Computed values

When molybdenum thermal ALD on Mo(110), precursor MoCl₅, second reactant O₂, third reactant NH₃ (doses: 10 Pa for 2 s then 100 Pa for 10 s then 100 Pa for 10 s, with 5 s purges) is calculated with a mean-field microkinetic model on optB88-vdW//rev-vdW-DF2 (worse than guessing on published processes) (remark: this model missed its lab check; saturation is unsure, as dense layers rebuild the surface; no growth of Mo, with solid MoO2 favoured; that may be false, as this functional puts deposition too far uphill), the net Mo growth per cycle (100 °C) is 0.00 atoms/nm², the net Mo growth per cycle (200 °C) is 0.00 atoms/nm², the net Mo growth per cycle (300 °C) is 0.00 atoms/nm² and the net Mo growth per cycle (400 °C) is 0.00 atoms/nm².